[a learned potential, which relaxed it where DFT didn't] NaZn2Bi2 (space group I4/mmm): volume V from ML-potential-only geometry optimization = 26.36 Å3/atom, MLFF formation energy at the MLFF-optimized geometry = -0.134 eV per atom, energy above the convex hull after relaxation with a machine-learned potential alone = 26 meV per atom
[a learned potential, which relaxed it where DFT didn't] LuRu2Be3 (space group P6/mmm): volume V from ML-potential-only geometry optimization = 13.18 Å3/atom, MLFF formation energy at the MLFF-optimized geometry = -0.260 eV per atom, energy above the convex hull after relaxation with a machine-learned potential alone = 148 meV per atom
[a learned potential, which relaxed it where DFT didn't] orthorhombic Ba₃Cu₂Te (space group Cmmm): volume V from ML-potential-only geometry optimization = 38.34 Å3/atom, MLFF formation energy at the MLFF-optimized geometry = -0.593 eV per atom, energy above the convex hull after relaxation with a machine-learned potential alone = 134 meV per atom
[a learned potential, which relaxed it where DFT didn't] TiSi (space group Cmcm): volume V from ML-potential-only geometry optimization = 14.68 Å3/atom, MLFF formation energy at the MLFF-optimized geometry = -0.705 eV per atom, energy above the convex hull after relaxation with a machine-learned potential alone = -28 meV per atom
[the learned potential PET-MAD, at its own relaxed structure and not DFT's] tetragonal Tl₄Te₃ (space group I4/mmm): volume V from ML-potential-only geometry optimization = 36.15 Å3/atom, MLFF formation energy at the MLFF-optimized geometry = -0.318 eV per atom, energy above the convex hull after relaxation with a machine-learned potential alone = 39 meV per atom
[a learned potential, which relaxed it where DFT didn't] Be4Al2B3 (space group P-3m1): volume V from ML-potential-only geometry optimization = 9.54 Å3/atom, MLFF formation energy at the MLFF-optimized geometry = 0.006 eV per atom, energy above the convex hull after relaxation with a machine-learned potential alone = 92 meV per atom
[a learned potential, which relaxed it where DFT didn't] Hf2In3CF2 (space group P-3m1): volume V from ML-potential-only geometry optimization = 19.10 Å3/atom, MLFF formation energy at the MLFF-optimized geometry = -1.399 eV per atom, energy above the convex hull after relaxation with a machine-learned potential alone = 226 meV per atom
[a learned potential, which relaxed it where DFT didn't] trigonal Hf₂NS₂ (space group P3̄m1): volume V from ML-potential-only geometry optimization = 17.19 Å3/atom, MLFF formation energy at the MLFF-optimized geometry = -1.739 eV per atom, energy above the convex hull after relaxation with a machine-learned potential alone = 126 meV per atom